{"formula": "Cu1 Ni3 O4(102̄) surface", "sg": "C2/m", "xc": "r²SCAN+U", "ionization energy [eV]": 5.07}